Calculated properties

According to r2SCAN on HSE06 geometries, $\mathrm{Mo_{Ga}}$ in GaN (charge +1, spin 1, about C3v symmetry, nucleus: Ga with 4 N at 1.93 to 1.99 Å, 3.17 Å from the atom with the most spin, mean of 3 alike) (remark: the isotropic part lacks core polarization; in a test radical the isotropic part was over 25% off the all-electron value) has a ⁶⁹Ga isotropic hyperfine coupling of 58.9 MHz and a Ga-69 dipolar hyperfine constant A$_{dip}$ (A∥ = A$_{iso}$ + 2A_dip) of 2.71 MHz. At the DFT-r2SCAN level, a nearest-neighbor $\mathrm{H_{i}}$–$\mathrm{B_{C}}$ pair in C [Fd$\bar{3}$m] (net spin 1 μB at charge -1 and 0 μB at charge -2) (remark: the pair isn't bound at some charges; one charge would lose its carrier to a band; this method missed its lab check) shows a (1-/2-) level relative to the valence band maximum of 4.42 eV and a (1-/2-) level's depth below the conduction band minimum of -0.06 eV. According to r2SCAN+rVV10, the added Ga atom (originally bonded to 6 F) carrying 1 Br (the surface has 1 F fewer) on GaF$_3$(01$\bar{1}$2) with a single GaF$_3$ unit added (2.01 nm² cell) has a Bader charge of the Ga atom of 1.96 e, an outward atomic displacement of Ga of 0.10 Å, a shortest bond length between the Ga atom and the surface of 1.92 Å and a remaining surface coordination of the Ga atom, ligands excluded of 4. At the DFT-r2SCAN level, $\mathrm{N_{i}}$ in AsGa (net spin 0 μB at charge +1 and 1 μB at charge 0, in a metastable form at charge +1) (remark: one charge would lose its carrier to a band; this method missed its lab check) shows a (1+/0) level relative to the valence band maximum of -0.10 eV and a (1+/0) level's depth below the conduction band minimum of 1.06 eV. According to r2SCAN with half a core hole, an O atom (neighbours Zn at 1.92 Å (which has 4 O), Zn at 1.94 Å (4 O), Zn at 1.96 Å (4 O), Zn at 2.25 Å (5 O)) in a-In-Zn-O (cation ratio In:Zn = 1:3) (defect-free, quenched sample 5, rearranged to a lower form, 1 eV broadening, energy scale calibrated to ZnO's measured peak) (remark: such values missed their lab check; a learned potential made the glass) has a X-ray absorption onset E$_{onset}$ at the O K edge (0.25 Mb criterion) of 531.72 eV, an O K-edge absorption centroid position in the 528–548 eV window of 538.93 eV, a photon energy of the 1st of 3 absorption maxima at the oxygen K edge of 535.0 eV, an O K-edge XAS peak position (peak 2 of 3) of 541.6 eV and an O K-edge absorption peak energy (3rd of 3 peaks) of 546.8 eV. According to LC-ωPBE-D3(BJ)/SMD//B3LYP-D4, Ti-N cleavage by aqueous HF$_2$⁻ etchant on surface-oxidized Ti nitride (surface cluster model TiF$_3$-NH$_2$) (3 further explicit waters, etchant at 1 mol/L, a path on which the metal first binds the new group) (remark: this method missed its lab check; another path, with a much lower barrier, may be taken instead; the metal has fewer neighbors than in many solids, so may react far more easily than its film; the metal may hold too few waters; ωB97M-V's barriers on metals are below measured ones) has a Gibbs free energy of activation ΔG‡ at 25 °C for the greatest climb from the reactants or any previously reached minimum of 50.7 kJ/mol and a log10 of the Eyring rate constant per bond (s⁻¹) at 25 °C and 1 M etchant of 3.9. According to RPBE on rescaled r2SCAN geometries, (111) cleavage through a layer of substitutional Si on Co sites in CoSi$_2$ [Fm$\bar{3}$m] (fluorite-type structure, 2.05 Si per nm² or 1 per 4 primitive cells of the plane, neutral cell, cut between atomic planes 1.53 Å apart, with Si outermost on both sides) (remark: not checked against measurements) has a change in work of separation per Si solute atom vs. the undoped crystal, without surface relaxation of -0.60 eV, a rigid-block cohesive strength estimated at the separation of maximum traction in r2SCAN of 24.8 GPa and a peak traction change Δσ$_{max}$/σ$_{max}$,0 relative to the pure crystal (estimated at the r²SCAN peak opening) of -1.6 %. According to DD-PBE0 on HSE06 geometries, a nearest-neighbor $\mathrm{Zn_{Si}}$–$\mathrm{Pt_{Si}}$ pair in Si (charge -1, spin 1/2, about Cs symmetry, nucleus: Si with 4 Si at 2.36 Å, 5.99 Å from the atom with the most spin, mean of 2 alike) (remark: sensitive to the k-mesh; the isotropic part lacks core polarization) has an isotropic hyperfine constant a(²⁹Si) of -20.1 MHz and an axial component b of the ²⁹Si hyperfine tensor (A∥ = a + 2b) of -2.13 MHz. According to CCSD(T)//ωB97X-D3(BJ), the gas-phase ion-pair formation e⁻ + InF3(NCMe) → InF2(NCMe)⁺ + F⁻ + e⁻ (NCMe: acetonitrile) (remark: not checked against measurements) has a thermodynamic threshold (T = 0 K) of 8.67 eV. According to DFT-r2SCAN, a Ga atom (bonded to 6 O; 3.67 Å from the defect) at an O vacancy holding one H (charge -1; as H on metal; the missing O was bonded to 2 In and 2 Ga; nearest metals In at 1.9 Å, Ga at 1.9 Å, Ga at 2.1 Å, In at 2.6 Å and Ga at 3.5 Å) in a-In-Ga-O (cation ratio In:Ga = 2:1) (remark: such values missed their lab check; a learned potential made the glass; metals trap two of the electrons, and in HSE06 such forms are almost never as stable as charge +1; the sign means little, as η is near 1) has a quadrupole interaction constant C_Q of the ⁷¹Ga nucleus of -16.2 MHz and a quadrupole asymmetry parameter η of 0.96. According to optB88-vdW//rev-vdW-DF2, the reaction SiH3N(CH3)2* → SiH2N(CH3)2* + H* on Si-terminated TaSi2(10-12) precovered with 7.9 CH3 per nm² (1.53 nm² cell) (remark: the same calculation in rev-vdW-DF2 missed its lab check on clean surfaces' barriers; the surface itself rearranges; an adsorbed state may be short-lived; it may split as it lands; the layer has a lower arrangement that the search missed) has an activation energy (E$_a$) relative to the adsorbed reactant state of 1.07 eV. At the r2SCAN ΔSCF on r2SCAN+rVV10 geometries level, an N atom (bonded to 2 C and Zr; one of 3 alike) of intact adsorbed Zr(NEtMe)4 on amorphous Al2O3 with 7.2 OH per nm² (coverage 0.45 per nm²) (remark: its lab check passed, but had no case like this; one small patch, and a learned potential made the glass; the surface is metastable, as it has a lower form; at best metastable, as a reacted form is lower; a bond of the surface opens) shows a N 1s core-level binding energy (CLBE, from the surface's pre-adsorption vacuum level, aligned to one measured peak) of 402.90 eV. At the DD-RSH-CAM level, $\mathrm{Er_{Hf}}$ in ordered Hf$_{0.5}$Zr$_{0.5}$O$_2$ [P2$_1$] (an ordered alloy) (remark: this method missed its lab check) shows a highest stable charge q of 1 e and a minimum stable charge q$_{min}$ of -1 e. At the B2GP-PLYP-D3(BJ)//ωB97X-D3(BJ) level, Co(CF$_3$)(CO)$_3$⁻ formation from gaseous Co(CF$_3$)(CO)$_4$ by electron-induced dipolar dissociation with loss of CO⁺ (remark: not checked against measurements; the double hybrid and the other functionals disagree; spin-contaminated) shows a thermodynamic threshold (T = 0 K) of 14.44 eV. At the LAK on r2SCAN geometries level, AlP (F-43m) with 6.25% of the Al atoms replaced by Be (1.5×10²¹ cm⁻³) (periodic array of neutral dopants, at the undoped r2SCAN lattice, no spin-orbit coupling) (remark: the same calculation in HSE06 missed its lab check) shows a hole optical effective mass of 0.685 m_e and an unscreened plasma energy ħω_p of 1.75 eV. According to r2SCAN+rVV10, the band of the O-H stretch of hydrogen-bonded OH bonded to Hf and Si (one mode per cell) at the reacting site after the step O-HfCl3* + H2O2 → O-HfCl2(OOH)* + HCl (earlier: HfCl4 binds at O-H and loses Cl as HCl) on α-cristobalite SiO2(101) with 4.9 single silanols per nm² (1.6 nm² cell) (remark: such values missed their lab check in r2SCAN+rVV10; the product may have lower forms; rough for a hydrogen-bonded group) has a 0→1 transition wavenumber (Morse oscillator estimate) of 3280 cm^-1. According to harmonic transition-state theory on rev-vdW-DF2, bond scission in SiH$_2$CH$_2$CHCH$_2$* to give CH$_2$CHCH$_2$* and SiH$_2$* on NiSi(010) with a mixed Ni–Si termination (axis convention b < a < c) (remark: this method missed its lab check on barriers) has a log10 of the forward rate coefficient in s⁻¹ at 200 °C of 3.6, a log10 of the forward rate coefficient in s⁻¹ at 300 °C of 5.3, a log10 of the forward rate coefficient in s⁻¹ at 400 °C of 6.5 and a lg(k$_{rev}$/s⁻¹) at 300 °C, site-normalised, unit coverages of 4.6. At the LAK on r2SCAN geometries level, an O atom (bonded to 1 In, 1 Ga and 1 Zn; 2.58 Å from the defect) at an O vacancy holding one H (charge -1; as H on metal; the missing O was bonded to 1 In and 3 Zn; nearest metals Zn at 1.7 Å, Zn at 1.9 Å, In at 2.0 Å, Zn at 2.1 Å and Zn at 3.3 Å) in amorphous In-Ga-Zn oxide (In:Ga:Zn = 3:1:2) (remark: such values missed their lab check; a learned potential made the glass; it may ionize in a larger cell; metals trap two of the electrons, and in HSE06 such forms are almost never as stable as charge +1) shows a ¹⁷O quadrupole coupling constant (C_Q) of 3.83 MHz. According to RPBE//rev-vdW-DF2, Al(acac)(CH$_3$)$_2$* → Al(acac)(CH$_3$)* + CH$_3$* on Rh(100) (acac: acetylacetonate) (remark: this method puts whole depositions too far uphill) has a reaction energy with each species adsorbed separately of -0.58 eV. At the DFT-r2SCAN level, an In atom (bonded to 5 O; to 6 O without the defect; 2.57 Å from the defect) at an O vacancy holding two H (charge +2; as one H on metal and a hydroxyl; the missing O was bonded to 3 In and 1 Zn; nearest metals In at 2.1 Å, In at 2.1 Å, In at 2.6 Å, Zn at 2.9 Å and In at 3.2 Å) in a-In-Zn-O (cation ratio In:Zn = 2:1) (remark: not checked against measurements; a learned potential made the glass; without the cell's charged background, about 0.2 eV higher per unit of positive charge; with the core hole its sign may differ) shows an initial-state chemical shift of the In 1s binding energy from its mean in the defect-free film of 0.24 eV and an initial-state chemical shift of the In 1s XPS binding energy from the same atom's defect-free value of 0.41 eV. At the r2SCAN+rVV10//rev-vdW-DF2 level, the reaction ZrCpCl3(g) + 11/2 SiHCl3(g) + 5/2 H2(g) → ZrSi2(s) + 7/2 SiCl4(g) + 5/2 C2H4(g) + 11/2 HCl(g) (remark: this method missed its lab check, putting depositions too far uphill) shows an electronic contribution to the reaction energy of 5.68 eV, a ΔG$_{rxn}$ (200 °C, each gas at 1 bar) of 4.41 eV, a ΔG$_{rxn}$ (300 °C, each gas at 1 bar) of 4.10 eV and a ΔG$_{rxn}$ (400 °C, each gas at 1 bar) of 3.80 eV. At the B3LYP-D4/C-PCM level, Si–O bond cleavage in the gallium silicate cluster model SiF$_3$–OGa(OH)$_2$(H$_2$O) by F⁻ in aqueous solution (3 further explicit waters, etchant at 1 mol/L, associative path) (remark: this method missed its lab check; the metal has fewer neighbors than in many solids, so may react far more easily than its film; the metal may hold too few waters; forms with a further bridge, which can be much lower, were left out) shows a Gibbs free energy at 25 °C of the upper point relative to the lower point (points taken from the ωB97M-V barrier) of 26.0 kJ/mol. At the transition-state theory on r2SCAN+rVV10 level, one adsorbed Cr atom on the bare (100) surface of TaC (remark: this method missed its lab check on barriers) shows a rate constant k$_{hop}$(25 °C) per path, easiest direction of 1.1e+07 s⁻¹, a rate constant k$_{hop}$(100 °C) per path, easiest direction of 1.2e+08 s⁻¹, a rate constant k$_{hop}$(250 °C) per path, easiest direction of 1.7e+09 s⁻¹ and a rate constant k$_{hop}$(400 °C) per path, easiest direction of 7.3e+09 s⁻¹. At the CCSD(T)//ωB97X-D3(BJ) level, the gas-phase reaction TiBr$_4$ + CH$_3$SH → Ti(CH$_3$S)Br$_3$ + HBr (remark: the same calculation in ωB97M-V missed its lab check on transition metals' reaction enthalpies) shows an enthalpy of reaction at 298 K of 42.0 kJ/mol.